Computed values

[r2SCAN with HSE06 band edges] monoclinic ZrO2 in P21/c, interstitial C (remark: a lower state may be missing): zero-phonon line for hole capture in charge state -2 = 3.42 eV, Franck–Condon relaxation energy on hole trapping by the -2 charge state = 1.17 eV, spectral width of the emission at T = 300 K (h⁺ capture, initial q = -2) = 0.69 eV
[rev-vdW-DF2] tricarbonyl(1,3-cyclohexadiene)ruthenium adsorbed on Mo(110), with half a layer of O in threefold hollows (2×1), molecularly adsorbed at 0.89 per nm² (remark: not checked against measurements; a bond of the surface opens): energy of adsorption, negative when adsorption is favorable = -1.93 eV
[PBEsol (partly with r2SCAN force constants) + T-matrix and Boltzmann transport] zincite (zinc(II) oxide), Ni at an interstitial site, defect conc. 1E20/cm3, q = +2, 2 unpaired e⁻, excl. free-carrier scattering (remark: the same calculation in r2SCAN missed its lab check on dopants that give free carriers; the defect's scattering is probably a little low; leaves out scattering by the defect's spin or reorientation): lattice thermal conductivity perpendicular to the c axis at 300 K = 27.7 W/(m K), κL ∥ c at 300 K = 30.5 W/(m K)
[r2SCAN+rVV10] α-cristobalite SiO2(101) with 4.9 single silanols per nm², band of the Hf-O stretch of O bonded to Ge and Hf (mixed with the skeletal bend at Ge bonded to four O; one mode per cell) at the reacting site after the step Ge-O-H* + Hf(NMe2)4 → Ge-O-Hf(NMe2)3* + HNMe2 (earlier: GeCl4 binds at O-H and loses Cl as HCl, then H2O replaces the grafted group's Cl with OH, releasing HCl (three times)), 1.6 nm² cell (remark: such values missed their lab check in r2SCAN+rVV10; the product may have lower forms; less sure, as it couples to atoms that were held): vibrational frequency in the harmonic approximation = 478 cm⁻¹
[LDA on r2SCAN+rVV10 geometries] a free-standing (0001) film of 6 cation layers cut from wurtzite (P63mc) GaN, 2×2 cell, with 1 × (N³⁻ added on the positive face and N³⁻ taken off on the negative face) per 35 Å² cell (remark: not checked against measurements; unsure, as the film's gap is nearly or fully closed in r2SCAN+rVV10): surface energy per unit area (mean of both faces) = 2.84 J/m², energy relative to bulk wurtzite (P63mc) = 518.7 meV per cation, reaction energy per pair of charges placed on the surfaces, relative to the clean slab (negative if favourable) = -1.685 eV, vacuum level difference between the polar faces (positive minus negative) = -1.05 eV
[LC-ωPBE-D3(BJ)/SMD//B3LYP-D4] Hf(OH)3–OHf(OH)3 + H2O (aqueous Hf–O cleavage, HfO2 cluster model), hydrolysis pathway, in pure water, 6 extra water molecules treated explicitly (remark: this method missed its lab check; the metal has fewer neighbors than in many solids, so may react far more easily than its film; the metal may hold too few waters; ωB97M-V's barriers on metals are below measured ones; forms with a further bridge, which can be much lower, were left out): ΔG‡(25 °C, largest rise from reactants or any earlier minimum) = 53.8 kJ mol⁻¹, common logarithm of the transition-state theory (TST) rate per bond per second in pure water at 25 °C = 3.4
[DD-PBE0 on HSE06 geometries] monoclinic hafnia in P2_1/c, Sc-for-Hf substitution adjacent to a Ta-for-Hf substitution, charge +1, spin 1/2, about C1 symmetry, nucleus: Sc with 7 O at 2.05 to 2.31 Å, part of the defect, 2.19 Å from the atom with the most spin (remark: not checked against measurements): nuclear quadrupole coupling constant of ⁴⁵Sc = -14.1 MHz
[LAK on r2SCAN geometries] non-crystalline In–Ga–Zn oxide with [In]:[Ga]:[Zn] = 1:3:6, Zn atom (bonded to 4 O; to 5 O without the defect; 2.81 Å from the defect) at interstitial H (charge +1; as a hydroxyl; nearest metals Ga at 2.4 Å, Ga at 2.5 Å, Zn at 2.8 Å, In at 3.4 Å and Zn at 3.5 Å) (remark: such values missed their lab check; a learned potential made the glass): ⁶⁷Zn C_Q = -27.0 MHz
[r2SCAN+rVV10] H/Si(001)-(2×1) (fully covered apart from the reacting sites), band of the bend of GeH bonded to Ge and Si (the higher in wavenumber of 2 such; one mode per cell) at the reacting site after the step GeH3* → GeH* + H2(g) (at the two atoms of one dimer (Ge-GeH3 and Ge-H)), computational cell 2.4 nm² in area (remark: not checked against measurements; the product may have lower forms): IR intensity per cell with the field normal to the surface = 1.2 km/mol
[harmonic transition-state theory on rev-vdW-DF2] reaction H2* → 2 H* on Si-terminated PtSi(011) (axes b < a < c) precovered with 11.4 F per nm², slab area 1.58 × 10⁻¹⁴ cm² per cell (remark: this method missed its lab check on clean surfaces' barriers; the surface itself rearranges; the layer rearranges into a lower form than its reference; an adsorbed state may be short-lived; the layer has a lower arrangement that the search missed; counts from the reactant's rearranged layer; the search may have missed a lower arrangement of the layer; may include a further rebuilding of the surface; the layer is metastable): log10 of the forward rate coefficient in s⁻¹ at 200 °C = -3.8, log10 of the forward rate coefficient in s⁻¹ at 300 °C = -1.4, log10 of the forward rate coefficient in s⁻¹ at 400 °C = 0.3
[r2SCAN] 2H-tungsten diselenide, Nb-for-W substitution adjacent to a missing Se atom, 2H stacking, cell parameters taken from experiment, defect charge -1 (remark: such values missed their lab check, which had only other elements): ΔEB(W 4f) relative to the perfect crystal (initial state, mean of 2 atoms 2.5 Å from the defect centre) = -0.47 eV, ΔEB(Se 3d) relative to the perfect crystal (initial state, mean of 2 atoms 2.6 Å from the defect centre) = -0.61 eV, defect-induced change in the 3d binding energy of one selenium atom 2.8 Å from the center of the defect (initial-state model, relative to the perfect crystal) = -0.73 eV, ΔEB(Se 3d) relative to the perfect crystal (initial state, mean of 2 atoms 3.4 Å from the defect centre) = -0.36 eV, ΔEB(W 4f) relative to the perfect crystal (initial state, mean of 2 atoms 3.5 Å from the defect centre) = -0.39 eV, ΔEB(Se 3d) relative to the perfect crystal (initial state, mean of 2 atoms 3.6 Å from the defect centre) = -0.55 eV
[TASK] vacant O site near the amorphous Al2O3/monolayer WSe2 interface, 1.7 Å deep in the a-Al2O3 layer measured from interface 1, bonded to 3 Al (remark: one site in one model; not converged with the cell's size; a lower structure may be missing; the same calculation in HSE06 missed its lab check): +2/0 transition energy above the valence-band top of single-layer WSe2 = 0.26 eV
[HSE06] cubic Y2O3 in Ia-3, Sc on Y's site, charge +1, spin 1/2, on the Y site with 6 O at a mean 2.28 Å, about C1 symmetry, nucleus: Y with 6 O at 2.16 to 2.64 Å, 2.64 Å from the atom with the most spin: atomic spin population (Voronoi partitioning) = -0.001 electrons, integrated s spin density inside the atomic PAW sphere = -0.002 electrons, p-orbital spin population in the atom's PAW sphere = 0.003 electrons, d contribution to the site's PAW-sphere spin magnetisation = -0.005 electrons, f component of the site's PAW-sphere spin magnetisation = 0.004 electrons
[r2SCAN+rVV10] bare Ru(0001), surface Ru atom (bonded to 9 Ru, and to 2 C and Hf of the adsorbate; 0.1 Å above the adsorbate-free surface's top heavy atom) beside intact adsorbed HfCp2Me2, coverage 0.99 per nm² (remark: partly dissociated, with a bond stretched by over 18%): shortest Ru–Ru bond length = 2.62 angstrom, longest Ru–Ru bond length = 2.77 angstrom, shortest Ru–C bond length to the adsorbate = 2.33 angstrom, max. Ru-C bond length (substrate-adsorbate) = 2.45 angstrom, surface–adsorbate Ru–Hf bond length = 3.35 angstrom
[transition-state theory on rev-vdW-DF2//r2SCAN+rVV10] otherwise Cl-covered Ge(001) with a (2×1) reconstruction, reaction H2O(g) → OH* + H* (dissociative adsorption) at the two atoms of one dimer (bare Ge and bare Ge), slab model with a 2.56 nm² lateral cell (remark: r2SCAN+rVV10 missed its lab check on barriers): decadic logarithm of the rate per available site in 1/s, from the gas phase over the barrier, at 1 Torr and 300 °C = 0.5, decadic logarithm of the rate per available site in 1/s, from the gas phase over the barrier, at 1 Torr and 400 °C = 0.8, decadic logarithm of the rate per available site in 1/s, from the gas phase over the barrier, at 1 Torr and 500 °C = 0.9, log10 k_ads→TS (k in s⁻¹) at 300 °C = 2.6, log10 k_ads→TS (k in s⁻¹) at 400 °C = 4.1, log10 k_ads→TS (k in s⁻¹) at 500 °C = 5.3
[TASK on r2SCAN+rVV10 geometries] shorted metal-ferroelectric-metal structure of Pca2_1 Hf0.5Zr0.5O2(001) with O-terminated RuO2(100) as top and bottom electrodes, 8 cation planes thick, ordered alloy, rutile RuO2 strained to fit the film, abrupt single-domain model, polarization counted from cubic fluorite, with 1/2 N added for each outermost cation at its top interface, polarized toward the top interface (remark: the same calculation in HSE06 missed its lab check; sensitive to spin): electron barrier Φe at the interface with negative bound polarization charge = 4.29 eV, conduction-band offset from the electrode Fermi level (P toward the interface) = 3.90 eV, depth of the valence-band maximum below the electrode Fermi level (P away from the interface) = 1.11 eV, hole Schottky barrier height with polarization pointing toward the interface = 1.50 eV
[ωB97X-D3(BJ)] intermediate in the gas-phase exchange of ligands between WH(O)Cl3 and BH3 to give WH2(O)Cl2 and BH2Cl, 2S+1 = 1, both reactant-side and product-side bonds present: scissile W–Cl bond distance = 2.60 angstrom, tungsten-chlorine bond order from Mayer analysis for the bond that the reaction breaks = 0.41, scissile B–H bond distance = 1.35 angstrom, boron-hydrogen bond order from Mayer analysis for the bond that the reaction breaks = 0.43, r(W–H) for the bond made in the reaction = 1.82 angstrom, bond order (Mayer) of the W–H bond formed on going from reactants to products = 0.48
[r2SCAN] ZnSe:I (F-43m, N_I = 3.4×10²⁰ cm⁻³, 1.56% of Se sites), periodic charge-neutral doping, pristine r2SCAN lattice constants, SOC not included (remark: not checked against measurements): electron–dopant scattering potential (rms matrix element × cell volume) for states 0.48 Å⁻¹ apart and 0.94 eV from the band edge = 26 eV Å³
[r2SCAN ΔSCF] amorphous In-Zn mixed oxide with a molar In-to-Zn ratio of 1:2, O atom (neighbours Zn at 1.92 Å (which has 4 O), Zn at 1.97 Å (4 O), Zn at 1.99 Å (4 O), In at 2.22 Å (6 O); 3.55 Å from the defect) at an O vacancy (charge 0; the missing O was bonded to 4 Zn; nearest metals Zn at 1.6 Å, Zn at 1.7 Å, Zn at 1.8 Å, Zn at 2.4 Å and Zn at 3.4 Å) (remark: not checked against measurements; a learned potential made the glass): XPS chemical shift ΔEb of the O 1s level relative to its mean in the defect-free film = 0.16 eV
[PBEsol ΔSCF on r2SCAN geometries] zincblende gallium(III) arsenide in F-43m, Mg-for-Ga substitution adjacent to a Se-for-As substitution, charge 0, atom: Se with 3 Ga at 2.52 to 2.53 Å and 1 Mg at 2.59 Å, part of the defect (remark: such values missed their lab check, which had only other elements; one k-point can split like atoms by about 0.3 eV): Se 3d XPS chemical shift vs. Se on the As site (q = +1) = -0.37 eV
[TASK on r2SCAN geometries] Ce-doped InGaZnO4 (R3m, 11.1% of Zn sites substituted, 1.4×10²¹ cm⁻³), Ga and Zn ordered into separate layers, periodic impurities in the neutral charge state, lattice vectors from r2SCAN before doping, SOC off (remark: the same calculation in HSE06 missed its lab check): c-axis optical effective mass of the undoped host at the same electron density in the rigid-band approximation = 0.557 m_0, conductivity effective mass perpendicular to c (pristine host, rigid-band model, same electron density) = 0.444 m_0
[ωB97X-D3(BJ)] reactant-side complex along the gas-phase abstraction path from NiCl2 + GeH3 to NiCl + GeH3Cl, S = 1/2: scissile Ni–Cl bond distance = 2.08 angstrom, nickel-chlorine bond order from Mayer analysis for the bond that the reaction breaks = 0.96, r(Ge–Cl) for the bond made in the reaction = 3.07 angstrom, bond order (Mayer) of the Ge–Cl bond formed on going from reactants to products = 0.12
[CCSD(T)//ωB97X-D3(BJ)] gas-phase dissociative ionization e⁻ + TiCl2(NEtMe) → TiCl(NEtMe)⁺ + Cl + 2 e⁻ (remark: not checked against measurements): thermochemical onset at 0 K = 11.23 eV
[HSE06] zincblende gallium(III) phosphide, Pd-for-Ga substitution, charge 0, spin 3/2, about Td symmetry, nucleus: Ga with 4 P at 2.36 Å, 7.7 Å from the atom with the most spin, mean of 12 alike (remark: the ground state is unsure; the isotropic part lacks core polarization): ⁶⁹Ga isotropic hyperfine coupling = 3.44 MHz, ⁶⁹Ga anisotropic hyperfine parameter b (A∥ = a + 2b) = 0.52 MHz
[r2SCAN+rVV10] one Sr adatom on free-standing monolayer 1H-MoS2 with a 21.8° pentagon-heptagon tilt boundary containing Mo-Mo bonds, at the saddle point for penetration through the sheet (remark: the spin state depends on the k-mesh): Hirshfeld moment on Sr = 0.03 μB, net spin moment = 2 μB
[HISS] monoclinic IGZO in P2/m, F at an interstitial site adjacent to F at an interstitial site, cation-ordered structure, total magnetic moment 0 μB for q = 0 and 1 μB for q = -1, metastable configuration at q = 0 (remark: a lower electronic state was found; it has rearranged away from the named sites; one charge is never the lowest (negative U); from an extrapolated curve; such values missed their lab check): relaxation energy in charge state -1, from the equilibrium geometry of charge state 0 = 7.04 eV
[r2SCAN] non-crystalline In–Ga–Zn oxide with [In]:[Ga]:[Zn] = 10:1:1, In atom (bonded to 5 O and 1 H; to 5 O without the defect; 1.99 Å from the defect) at an O vacancy holding one H (charge -1; as H on metal; the missing O was bonded to 3 In and 1 Zn; nearest metals In at 2.1 Å, In at 2.1 Å, Zn at 2.2 Å, In at 2.6 Å and Zn at 3.7 Å) (remark: such values missed their lab check, which had only other elements; a learned potential made the glass; it may ionize in a larger cell; metals trap two of the electrons, and in HSE06 such forms are almost never as stable as charge +1): ¹¹⁵In quadrupolar coupling constant C_Q = -304 MHz, quadrupolar asymmetry = 0.14
[r2SCAN with a full core hole] amorphous Ga-Zn mixed oxide with a molar Ga-to-Zn ratio of 2:1, O atom (neighbours Ga at 1.87 Å (which has 4 O), Ga at 1.94 Å (4 O), Zn at 2.06 Å (3 O), Zn at 2.07 Å (5 O); 3.0 Å from the defect) at an O vacancy (charge 0; the missing O was bonded to 2 Ga and 1 Zn; nearest metals Zn at 1.3 Å, Ga at 1.6 Å, Ga at 2.8 Å, Ga at 3.2 Å and Ga at 3.5 Å), broadening of 1 eV, energy axis shifted so the ZnO peak matches experiment (remark: not checked against measurements; a learned potential made the glass; includes a lasting rearrangement of the glass): O K-edge XANES peak height (absolute cross section, peak 1 of 3) = 1.23 Mb, O K-edge XAS peak cross-section (peak 2 of 3) = 0.83 Mb, O K-edge NEXAFS cross section at the 3rd of 3 maxima = 0.57 Mb
[r2SCAN on r2SCAN+rVV10 geometries] free-standing (0001)-cut membrane of corundum-structured Al2O3 (R-3c) comprising 7 cationic layers, indexing cell 4.8 × 4.8 × 13.0 Å, 2×2 surface supercell, bare faces, 2 Ca-for-Al and 1 O vacancy per 78 Å² cell, dopants in the second cation layer from the surface (remark: the same calculation in r2SCAN+rVV10 missed its lab check; includes a lasting rearrangement of the host with the dopants in the middle): segregation energy of calcium relative to the middle of the film, negative if favourable = -0.853 eV per Ca
[LDA] holmium-doped ZrO2, antipolar orthorhombic phase (Pbca), 12.5% of cation sites doped, 3.12% of oxygen sites vacant as compensation, fully relaxed, single Zr28Ho4O62 SQS (remark: not checked against measurements): short lattice constant of the pseudocubic cell = 5.048 angstrom, middle pseudocubic lattice parameter = 5.091 angstrom, longest pseudocubic lattice parameter = 5.190 angstrom
[RPBE//r2SCAN+rVV10] F/NH-terminated a-Si3N4 (4.3 F/nm², 4.3 NH/nm²), etch step (*N)SiF3 + CHF3(g) → *N(CHF2) + SiF4(g) (CHF3 breaking the last Si-N back bond; once the site has reacted with 2 HF), Si site with initial Si-F bond lengths of 1.57, 1.58 and 1.58 Å and Si-N of 1.67 Å, cleavage of the 1.67 Å bond, 1.16 nm² surface cell (remark: not checked against measurements; one patch of a glass that a learned potential made; one site of one small amorphous model; the surface is metastable, as it has a lower form): E_ads of the reactant (negative if bound) = 0.11 eV
[TASK] O vacancy near the interface of HfO2/SiO2 on Si(001) (model 2), 2.6 Å from the upper (001) face of Si, interface 1, into amorphous SiO2 (remark: one site in one model; shallow levels aren't counted): single stable charge state over the full range of EF in the Si gap = 0.00 e